When a sheet of GeSiP2 (Cm) (1 monolayer) is calculated with PBE+D3 (remark: doubtful), the electron affinity is 3.78 eV. We ran PBEsol on the (0 0 1) facet of rock salt PbSe (Fm-3m) (9.3 Å thick film) and found that its electron affinity is 3.77 eV. Experimentally, PbSe (Fm-3m) has an electron affinity of 4.2 eV. When a sheet of Janus SnSSe (P3m1) (1 layer) is calculated with PBE+D3 (remark: doubtful), the electron affinity is 5.40 eV. We ran PBE on the (100) surface of ZnO (P42/mnm) (11.0 Å film) and found that its electron affinity is 4.62 eV. When ZnO (P63mc) is measured, the electron affinity is 4.2 eV (approximate value). When the (0001) facet of tin germanide SnGe (R-3m) (7.1 Å film with H-terminated surfaces) is calculated with r2SCAN, the electron affinity is 4.34 eV. When the (1 1 0) facet of zinc blende InN (10.6 Å thick film) is calculated with revPBE+D3(BJ), the electron affinity is 4.60 eV. In the lab, InN (P63mc) shows an electron affinity of 5.8 eV (approximate). When a sheet of MoWSeTe3 (C2/m) (1 monolayer) is calculated with HSE06@PBE (remark: doubtful), the electron affinity is 3.37 eV. When the (0 1 0) facet of Al2GeSiO7 (Cm) (3.9 Å thick film) is calculated with r2SCAN, the electron affinity is 4.22 eV.